Simulation summary

Task: estimate the r²SCAN result for AgGa2AsS2 (space group P-4m2).
Answer: D_calc 4.86 g/cm3, E_hull (compound itself excluded from the hull) 39 meV per atom and cohesive energy 3.42 eV atom⁻¹

Q: What does r²SCAN give for tetragonal CaAu2O6 (space group No. 136)?
A: The net magnetization is 0.00 μ_B/atom.

Q: What does r²SCAN give for rhombohedral Be5Ga2N2S5 (space group No. 160) (temperature: 300, grain: 20)?
A: The maximum directional lattice thermal conductivity at 300 K from the Boltzmann transport equation with r2SCAN is 84.81 W/(m K), the mean κ_lat at 300 K with no phonon–isotope scattering (r2SCAN phonon BTE) is 72.08 W/(m K), the proportion of heat-carrying phonon scattering due to four-phonon interactions in an r2SCAN BTE calculation at 300 K is 4.6 %, the cutoff MFP giving half of the total lattice thermal conductivity at 300 K by the BTE with the r2SCAN meta-GGA is 106.9 nm, the a-axis lattice thermal conductivity at 300 K (r2SCAN, phonon BTE) is 84.81 W/(m K) and the r2SCAN lattice thermal conductivity κ_L in the b direction at 300 K from the phonon Boltzmann equation is 84.81 W/(m K).

Task: estimate the r²SCAN, from the optical spectrum result for Cu9Zn2Si2 (space group I-43m).
Answer: free-carrier plasma frequency ω_p 4.34 eV